Simulation summary

Formula & Symmetry & System & Theory & Remark & Result \\
\hline
PtPd3 & I4/mmm & neutral Pd vacancy (site 1 of 2), 32-atom cell & r²SCAN & - & mean outward shift of the defect site's first shell of neighbours -0.056 Å; largest shift of a host atom 0.065 Å \\
Cs$_{2}$GeSe$_{3}$ & C2/m, No. 12 & - & HSE06 & - & lattice constant a 14.65 Å; lattice constant b 7.508 Å; lattice constant c 10.65 Å \\
δ-SrSiO$_{3}$ & - & O-site Se (site 7 of 9), 1-in-18 replacement & HSE06 & - & theoretical widest gap near the Fermi level 5.488 eV; theoretical gap between filled and empty levels 5.488 eV \\
Sc$_{2}$SbSe & Pnma, No. 62 & Sb-site Sn, 1-in-8 replacement & HSE06 & - & substitution energy 0.82 eV \\
La-Zn-Al compound La$_{3}$Zn$_{2}$Al & P4/mmm, No. 123 & (110) surface, 7.8 Å thick & PBEsol & - & surface energy 0.92 J/m² \\
HfZrCN & P3m1, No. 156 & neutral N monovacancy (next to 6 Zr), vs. pure elements, 32 atoms/cell & r²SCAN & - & formation energy 3.03 eV \\
Nb-Pd compound NbPd$_{2}$ & I4/mmm, No. 139 & - & HSE06 & doubtful: it includes the strain energy of another functional's geometry & formation energy -0.52 eV per atom \\
copper nickel iridium sulfide (CuNiIrS$_{4}$) & Imma, No. 74 & neutral interstitial Cu, 28 atoms/cell & r²SCAN & - & density of states within about 0.4 eV of the Fermi level 0.415 states/eV per atom \\
Eu$_{2}$H$_{3}$Br (11$\bar{2}$0) surface & P$\bar{3}$m1, No. 164 & 5.9 Å thick & HSE06 & - & ionization energy 2.84 eV \\
Cd7HgS4Se4 & P1 & neutral Cd vacancy (site 3 of 7), 32-atom cell & HSE06 & doubtful: the run may have ended in a false, metastable or unconverged electronic or spin state & theoretical widest gap near the Fermi level 1.535 eV; theoretical gap between filled and empty levels 0.000 eV \\
NdIrInAlGa$_{3}$ & Fmmm, No. 69 & - & SevenNet-l3i5 (machine-learned potential) & not the ground state & formation energy -0.55 eV per atom \\
Ni-Cu-Al compound NiCu$_{2}$Al & I$\bar{4}$m2, No. 119 & (100) surface, 3.6 Å thick & PBEsol & - & density of states within about 0.2 eV of the Fermi level 0.582 states/eV per atom \\
Nb2WMo8 & C2/m & (001) surface, 13.6 Å film & r2SCAN+rVV10 & - & work function 3.77 eV \\
calcium copper sulfide (CaCu$_{3}$S$_{3}$) & R$\bar{3}$, No. 148 & Ca-site Mg, 1-in-4 replacement & r²SCAN & - & lattice constant a 6.583 Å; lattice constant c 19.60 Å; mean distance from the doped site to its 6 nearest neighbours 2.694 Å; change in volume per atom -2.048 % \\
calcium iridium platinum silicide (CaIrPtSi$_{2}$) & P4/nmm, No. 129 & neutral antisite Pt on the Ir sublattice, 30 atoms/cell & r²SCAN & - & mean outward shift of the defect site's first shell of neighbours 0.060 Å; largest shift of a host atom 0.060 Å \\
ordered Ba$_{0.5}$Sr$_{0.5}$CaCuN & Amm2, No. 38 & - & HSE06 & - & theoretical band gap 0.00 eV \\
Fe-Pt-Pd-Ni compound Fe$_{4}$PtPd$_{2}$Ni$_{3}$ & P4mm, No. 99 & - & BLYP & - & density of states within about 0.4 eV of the Fermi level 0.946 states/eV per atom; spin polarisation near the Fermi level -52.44 %; largest spin moment on one atom 2.882 μB \\
InAl2NAs2 & Cm & - & r²SCAN & - & lattice constant a 12.69 Å; lattice constant b 3.743 Å; lattice constant c 5.324 Å \\
SrAg$_{2}$GeS$_{4}$ & I222, No. 23 & Ag-site Na, 1-in-8 replacement & r²SCAN & - & substitution energy -1.81 eV \\
Ni-Ag-Cu compound NiAgCu$_{2}$ & I4/mmm, No. 139 & (100) surface, 5.6 Å thick & HISS & - & theoretical band gap 0.00 eV \\
Ti-Ta-W-Mo compound Ti$_{2}$TaW$_{2}$Mo$_{4}$ & C2/m, No. 12 & (001) surface, 13.4 Å thick & r²SCAN & - & work function 4.58 eV \\
SrCaRu2O6 & Amm2 & P substituting for O (site 2 of 4), 1 in 18 & PBEsol & - & substitution energy 5.04 eV \\
PbPo & Fm-3m & (110) surface, 11.6 Å film & r²SCAN & - & ionization energy 4.60 eV \\
titanium niobium silicide (TiNbSi) & P31m, No. 157 & - & optB88-vdW & - & density of states within about 0.4 eV of the Fermi level 0.799 states/eV per atom \\